First-principles data

## RbNbI2Cl4 [P-1]
PET-OMAD-S (machine-learned potential) results
remark: doubtful: the cell and its end members may not have kept one structure
energy of mixing from RbNbCl6 and RbNbI6 in the R-3 structure: 10.62 meV/atom